First-principles data

At the r²SCAN+rVV10 level, a MoS2 monolayer with Cl on 11.5 S sites per nm² (A = 1.40 nm² per surface cell) (remark: from a provisional projection) shows a ⟨ICOHP⟩ of Cl–Mo bonds, added Cl bound to 3 Mo of -2.28 eV and a mean Cl-Mo bond order (ICOBI) for added Cl bonded to 3 Mo of 0.33.